DFT results

Calculations on Pb₂Ge₂STe₃ (space group R3m) with HSE yield a computed smallest direct gap of 1.208 eV.

With DD-r2SCANH, we obtain for MgCdZn₂S₄ (space group P4̄2m) (-2% biaxial strain in the (001) plane) a computed smallest direct gap of 3.813 eV.

With GGA-PBEsol, we obtain for Cs₆OTeS (space group P3m1) an E_f of -1.04 eV atom⁻¹.

Calculations on Ga2PSb (space group Cm) with PET-OMAD-S (machine-learned potential) (remark: without LO-TO splitting) yield a maximum zone-center phonon frequency (no LO-TO splitting) of 346 1/cm.

With LDA, we obtain for full-Heusler Co₂FeSi (-3.6% uniaxial strain along [001]) an average volume per atom of 10.3 Å³/atom.

With r²SCAN, we obtain for Tl2ZrF6 (space group P-3m1) (+2% biaxial strain in the (0001) plane) (remark: without LO-TO splitting) a maximum zone-center phonon frequency (no LO-TO splitting) of 566 1/cm.

With r²SCAN, we obtain for LiNa₂BiBr₆ (space group R3) (remark: doubtful) a hole conductivity effective mass (directional harmonic mean) of 3.118 m_0.

Calculations on TiAgZn (space group P-6m2) with HSE yield a minimum optical phonon frequency ω_min at the Γ point (imaginary modes negative) of 44.67 1/cm.